Simulation summary

At the optB86b-vdW level, a 5-layer stack of MoS2 in AbA BcB CaC AcA CaC stacking (sites labeled bottom to top, uppercase for anions and lowercase for cations) (remark: not checked against measurements) shows a mean on-site electrostatic potential of layer 2 with respect to that of layer 1 (layers labeled from the bottom) of -50.1 mV, a mean on-site electrostatic potential of layer 3 with respect to that of layer 2 (layers labeled from the bottom) of -59.2 mV, a mean on-site electrostatic potential of layer 4 with respect to that of layer 3 (layers labeled from the bottom) of -1.6 mV and a mean on-site electrostatic potential of layer 5 with respect to that of layer 4 (layers labeled from the bottom) of -7.7 mV.
According to HISS, amorphous indium gallium zinc oxide (In:Ga:Zn = 3:1:2 in atomic ratio) with interstitial hydrogen (structure 7, 168 atoms per cell, E_F = E_C, μ = ½E(H2)) (remark: a learned potential made the glass; not checked against measurements) has a ΔE_f of the most stable configuration among the sites, q = +1 of -1.04 eV and a formation energy at the most stable site in charge state -1 (hydride only at charge -1) of 0.02 eV.
At the r²SCAN+rVV10 level, polar orthorhombic (Pca21) ZrO2 with Sc on 6.25% of the cation sites and compensating vacancies on 1.56% of the O sites ((001) film, -2% epitaxial strain, one Zr30Sc2O63 SQS supercell) shows a mean net Bader charge of Sc of 2.11 e, a mean net Bader charge of Zr of 2.68 e and a mean net Bader charge of O of -1.34 e.
At the r2SCAN meta-GGA level, t-phase Hf0.5Zr0.5O2 (space group P42/nmc) with 6.25 cation% Ce (in-plane cell vectors of the polar phase's (111) plane scaled by +3% biaxial strain, own orientation of lowest energy, one special quasi-random Hf15Zr15Ce2O64 cell) (remark: not checked against measurements; the tetragonal cell is distorted, and is tetragonal only on average) shows a minimum pseudocubic lattice parameter of 5.137 Å, an intermediate pseudocubic lattice parameter of 5.168 Å and a longest cell edge in the pseudocubic setting of 5.281 Å.
At the scalar-relativistic r²SCAN level, a free pair of neutral iron and cobalt atoms (lab energies for Co on stationary Fe, classical scattering off the repulsive wall of the lowest electronic state found) (remark: not checked against measurements) shows an elastic stopping cross section at 206 eV of 304 eV Å², an elastic stopping cross section at 617 eV of 578 eV Å², an elastic stopping cross section at 2055 eV of 1060 eV Å² and an elastic stopping cross section at 6166 eV of 1690 eV Å².
At the ωB97M-V//ωB97X-D3(BJ) level, the gas-phase dissociative ionization e⁻ + ZnCl(OPh) → ZnCl⁺ + OPh + 2 e⁻ (remark: not checked against measurements) shows a thermochemical onset at 0 K of 11.75 eV.
According to r²SCAN+rVV10, the reaction Si-C + NH3 → Si-NH2 + H-C of one molecule with one Si-C bond in amorphous SiOCN with 11% H (modelled as Si40O40N18C10H14) (at one 1.84 Å bond picked as typical, with the attacked Si bonded to 1 O and 3 C, and the leaving C to 2 H and 2 Si at angles of 105°, 109° and 114° to the bond) (remark: this method missed its lab check on reaction energies; the glass is a bond-switching model) has a Gibbs free energy of reaction at 25 °C with each gas at 1 bar of 1.03 eV, a Gibbs free energy of reaction at 400 °C with each gas at 1 bar of 1.64 eV and a Gibbs free energy of reaction at 900 °C with each gas at 1 bar of 2.41 eV.
At the rev-vdW-DF2 level, the CH3O* adlayer on TiSi(210) (Si termination, b < c < a) (surface cell area 0.97 nm²) (remark: the surface itself rearranges; at best metastable in rev-vdW-DF2; may be far too high, as forms that rebuild the surface were set aside) shows a φ (coverage 14.4 nm⁻²) of 2.30 eV and a q_Bader per adsorbate (average, 14.4 nm⁻²) of -0.80 e.